{"formula": "MoO2(HPO4)(OH)(H2O)2⁻ (aq)", "case": "distorted octahedral, singlet, ligand bound by 1 phosphoryl O, protonated at phosphoryl O; ligand, in any protonation state: phosphate", "xc": "ωB97M-V/SMD//B3LYP-D4 with no outer waters", "Wiberg bond order from Mo to the ligand's phosphoryl O": 0.60, "lowest Wiberg bond index (WBI) among the molybdenum–oxo bonds": 1.72, "highest Wiberg bond index between molybdenum and an oxo oxygen": 1.74, "Mo–hydroxido Wiberg BO": 0.76, "lowest Mo–OH2 Wiberg bond index": 0.18, "Mo–H₂O Wiberg bond order (highest value)": 0.19}